Within r2SCAN+rVV10, aniline adsorbed on (2×1) oxygen-covered Mo(110) surface (½ ML in threefold sites) (1.12 nm² cell) is found to have a shortest distance from the molecule's N to the surface's Mo of 2.40 Å, a maximum N-C bond elongation upon adsorption of 3 % and a total Bader charge of the adsorbed molecule of 0.15 e.